First-principles data

Calculations on the C interstitial (Cᵢ) in orthorhombic Sb₂Se₃ (Pnma) with HSE06 hybrid DFT yield a distance from the C atom to its nearest neighbour, Se (charge +4) of 1.77 Å, a distance from the C atom to its nearest neighbour, Se (charge +2) of 1.97 Å and a distance from the C atom to its nearest neighbour, Se (charge -2) of 1.91 Å.
With r2SCAN+rVV10, we obtain for the C interstitial (Cᵢ) in Mg1 Se2 Zn1 (P-4m2) (an ordered alloy) (remark: this charge state isn't settled) a distance from the C atom to its nearest neighbour, Se (charge +3) of 1.91 Å, a distance from the C atom to its nearest neighbour, Se (charge +2) of 1.88 Å, a distance from the C atom to its nearest neighbour, Zn (charge +1) of 1.91 Å, a distance from the C atom to its nearest neighbour, Se (charge 0) of 1.85 Å and a distance from the C atom to its nearest neighbour, Se (charge -1) of 1.91 Å.